Simulation summary

When Al4Fe2O9 [P-3c1, No. 165] is calculated with r2SCAN+U, the net magnetization is 0.0 Bohr magnetons per atom.
When Hg5Pb [Pmmn, No. 59] (wavelength: 532, thickness: 10) is calculated with GGA-PBEsol, the minimum ħω_p over polarizations is 6.38 eV, the ratio of the second-largest to the largest principal plasma energy is 0.94, the optical reflectivity at a wavelength of 532 nm is 73 %, the plasmonic FOM (−Re ε/Im ε) at 532 nm is 0.94, the L* colour parameter is 89 and the CIE a* is 1.
When As2CdGeRb [P-1, No. 2] is calculated with HSE06 hybrid DFT, the calculated band gap Eg is 1.4 eV.
We ran perturbation theory (r2SCAN) on Ba2Sb2Zn [Ibam, No. 72] and found that its high-frequency dielectric constant used as input to AMSET is 10.1.
We ran r2SCAN, from the Fermi surface on LuOs2Al10 [Cmcm] and found that its average plasma frequency is 2.11 eV.
When MoO12Se3Y2 [P-1, No. 2] is calculated with r2SCAN+rVV10, the DOS effective mass of electrons mde is 9.23 mₑ, the hole DOS mass is 5.34 mₑ, the closest approach in energy of the next band to the lowest conduction band in the vicinity of the CBM is 0.01 eV, the electron effective mass in the lightest direction is 3.99 mₑ, the maximum directional electron effective mass is 22.49 mₑ and the energy of the lowest opposite-spin conduction state above the conduction band minimum is 0.00 eV.
When kalistrontite (potassium strontium sulfate) is calculated with r2SCAN meta-GGA (remark: without LO-TO splitting), the highest optical phonon frequency at Γ is 1158 cm-1.
We ran r2SCAN+rVV10 on AgIn3P2Se2 [P-4m2] and found that its r2SCAN full-QHA average linear CTE at room temperature is 2.4 ppm/K and its percentage of the positive CTE contribution offset by negative-Grüneisen modes at room temperature (r2SCAN) is 70 %.
We ran r2SCAN meta-GGA on Co2Ni2Cu [P-3m1] and found that its ΔEf is 0.0 eV per atom.
When Al2FeMn [P4/mmm, No. 123] is calculated with r2SCAN meta-GGA, the lowest plasma frequency ωp along any direction is 3.17 eV, the ħω_p (largest principal component) is 3.40 eV, the a-axis plasma frequency is 3.17 eV, the plasma frequency for light polarized along b is 3.17 eV, the c-axis plasma frequency is 3.40 eV and the r.m.s. velocity on the Fermi surface is 3.46 10⁵ m/s.
We ran r2SCAN meta-GGA on Dy6IrSe5 [C2/m, No. 12] and found that its volume is 24 Å³ per atom.
When B3 beryllium selenide is calculated with DD-r2SCANH with spin-orbit coupling, the minimum direct energy gap less the fundamental gap with the dielectric-dependent hybrid DD-r²SCANH is 2.02 eV.
We ran r2SCAN meta-GGA on GeS4Y5 (110) [I4/m, No. 87] and found that its vacuum work function is 2.1 eV.
We ran r2SCAN meta-GGA on TbCoC [P42/mmc] (remark: 4f moments left out) and found that its net magnetization is 0.0 Bohr magnetons per atom.
When Hf5Ga2C3 [R-3m] is calculated with r2SCAN meta-GGA, the net magnetization is 0.0 Bohr magnetons per atom.
When barium manganese tantalate [P-3m1, No. 164] is calculated with r2SCAN with independent particles and HSE06's gap, at 589 nm, the optical birefringence at λ = 589 nm (provided ħω is below the direct bandgap) is 0.014 and the index of refraction at λ = 589 nm (if hν is below the direct bandgap) is 2.07.